Within r2SCAN+rVV10 with HSE06 band edges, the point defect Cd_Te in tetragonal Cd4MgTe5 in I-4m2, #119 (Wyckoff 2c, x = 0, y = 0.5, z = 0.25) (remark: further charges may be stable) is found to have a ZPL energy for electron capture by the +1 charge state of 0.94 eV, a relaxation energy for electron capture in charge state +1 of 0.75 eV, an average phonon energy for electron capture in charge state +1 of 7 meV, a lower-bound estimate of the Huang–Rhys parameter S for electron trapping in charge state +1 of 102.1 and a classical NMP barrier (e⁻ capture, initial charge state +1) of 0.01 eV.
Within DFT-r2SCAN, the point defect V_N in cubic boron nitride in F-43m, #216 (remark: v_N can rearrange into a lower defect) is found to have a trap level Et − Ev (3+/2+) of -0.15 eV, a trap level Et − Ev (2+/+) of 0.11 eV, a trap level Et − Ev (+/0) of 3.99 eV and a trap level Et − Ev (0/-) of 4.18 eV.
The (010) surface of Na5VO5 in Pbcm (ending in O over O and 3 Na) was studied in DFT-r2SCAN, where its surface energy σ equals 0.58 J/m^2.
Within DFT-r2SCAN, Ca2Hf3O8 in C2/m is found to have a calculated min. direct gap of 4.86 eV and a calculated band-gap energy (incl. SOC) of 4.72 eV.